single vacancy at the (111) surface of face-centered cubic iridium, bulk-terminated surface | DFT (r2SCAN) (remark: this method missed its lab check on pure metals' adatoms) | migration energy: 2.27 eV | activation energy of diffusion, formation plus migration: 3.86 eV
Si, interstitial Y, charge +1, spin 1, about C3v symmetry, nucleus: Si with 4 Si at 2.35 to 2.36 Å, 5.97 Å from the atom with the most spin, mean of 6 alike | hybrid DFT (HSE06) (remark: the ground state is unsure; the isotropic part lacks core polarization) | ²⁹Si isotropic hf coupling (Axx + Ayy + Azz)/3: -6.10 MHz | A_dip(²⁹Si) (A∥ = A_iso + 2A_dip): -0.29 MHz
cubic Rh (Fm-3m, No. 225), unsupported 0.67-nm-thick nanosheet with (110) faces, made, slab of 5 atomic layers, ordered N adlayer (9.8 atoms/nm²) on the top surface | DFT (r2SCAN) (remark: magnetic here, unlike the bulk, perhaps spuriously) | N height above the topmost atom of the film: -0.12 Å | shortest N(ads)–Rh interatomic distance: 1.91 Å
chlorinated monoclinic HfO2(-111), with 9.2 Cl per nm², reaction Hf(CH3)* + 3 Cl* → Hf vacancy + HfCl3(CH3)(g) at a top Hf atom (originally bonded to 4 O and 3 Cl), 1.31 nm² cell | rev-vdW-DF2//r2SCAN+rVV10 (remark: not checked against measurements; includes the strain of a crowded layer; may include a rearrangement of the surface) | desorption energy of the volatile etch product: 1.31 eV
polar orthorhombic (Pca21) HfO2 with La on 6.25% of the cation sites, compensating vacancies on 1.56% of the O sites and uncompensated vacancies on 1.56% of the O sites, stress-free, one quasi-random Hf30La2O62 cell | hybrid DFT (HSE06) (remark: not checked against measurements) | bulk modulus (Voigt–Reuss–Hill average): 198 GPa | Hill average of the shear modulus, μH: 104 GPa
gaseous VHCl3 | ωB97M-V//ωB97X-D3(BJ) | ground-state spin multiplicity (2S+1): 2
SiO2(0001) (α-quartz, initially bare, Si-O-Si terminated) after O → 2 Cl substitution at 0.7 sites/nm², reaction O(surface) + Cl2(g) → 2 Cl(surface) + 1/2 O2(g), 1.44 nm² surface cell | rev-vdW-DF2//r2SCAN+rVV10 (remark: not checked against measurements) | mean ΔE_rxn from zero up to this coverage: 0.96 eV
thermal atomic layer deposition of Mo on Mo(110) using MoOF4, HI and H2, pulsed in that order, doses: 10 Pa for 2 s then 100 Pa for 10 s then 100 Pa for 10 s, with 5 s purges | a mean-field microkinetic model on rev-vdW-DF2 (worse than guessing on published processes) (remark: this model missed its lab check; saturation is unsure, as dense layers rebuild the surface; by-products leave only because the model's crowding weakens their binding; self-limited growth) | net Mo atom uptake per ALD cycle at 300 °C: 0.67 atoms/nm²
missing oxygen atom in amorphous Ga-Zn oxide with an Ga-to-Zn atomic ratio of 5:1, electron chemical potential at the CBM, 32 sampled sites that can bind excess electrons | DD-PBE0 (remark: a learned potential made the glass; not checked against measurements) | proportion of sites with equilibrium charge state 0: 100 %
atomic H adsorbed on bare NiSi(010), in the setting Pnma, whose b is the shortest axis, coverage of 0.89 nm⁻² | r2SCAN+rVV10 (remark: the thin slab distorts; the surface is metastable, as it has a lower form) | Q_Bader(adsorbate), net: -0.68 e | work function change upon adsorption: 0.00 eV | magnitude of the net Hirshfeld spin moment on the adsorbate: 0.00 Bohr magnetons
rhombohedral ZnInGaO4 (R3m, No. 160), Si-for-Zn substitution, ordered host, 1×10²⁰ defects per cm³ in charge state +2, at 300 K, within the RTA, excluding free-carrier scattering | PBEsol (partly with r2SCAN force constants) + T-matrix and Boltzmann transport (remark: the same calculation in r2SCAN missed its lab check on dopants that give free carriers; the defect's scattering is probably a little low; the real, disordered material conducts heat much less well) | 50% accumulation frequency of the lattice thermal conductivity: 1.3 THz | phonon mean free path (MFP) at which cumulative κ reaches 50% of the total: 250 nm
W (110), bare, HfCl4 adsorbed on a full inhibitor layer of dichlorodimethylsilane (bound by SiMe2Cl2 → SiC2H6* + 2 Cl*; 2.0 per nm²), 1.48 nm² supercell | optB88-vdW//r2SCAN+rVV10 (remark: not checked against measurements; the inhibitors move aside, over an unknown barrier) | adsorption energy for molecular (undissociated) adsorption, negative if favourable: -1.15 eV
SiH3SiH2(a) → SiH3(a) + SiH2(a) at the Si-terminated MoSi2(112) surface, tetragonal polymorph | optB88-vdW//rev-vdW-DF2 (remark: not checked against measurements) | ΔE_rxn (species adsorbed separately): -0.42 eV
Σ3 (112)[1-10] symmetric tilt grain boundary in fluorite NiSi2 | RPBE (remark: not checked against measurements) | separation energy: 1.70 J m-2
AlH2I* dissociation to AlH2* + I* on the NiAl(110) surface exposing both Al and Ni | r2SCAN+rVV10//rev-vdW-DF2 (remark: this method puts whole depositions too far uphill) | ΔE_rxn (species adsorbed separately): -0.16 eV
polar orthorhombic (Pca21) Hf0.5Zr0.5O2 with Ga on 12.5% of the cation sites and Ta on 12.5% of the cation sites, fully relaxed, single Hf12Zr12Ga4Ta4O64 SQS | r2SCAN+rVV10 | ⟨Z*⟩ of Ga: 3.60 e | ⟨Z*⟩ of Hf: 5.27 e | ⟨Z*⟩ of Zr: 5.32 e | ⟨Z*⟩ of Ta: 6.20 e | ⟨Z*⟩ of O: -2.60 e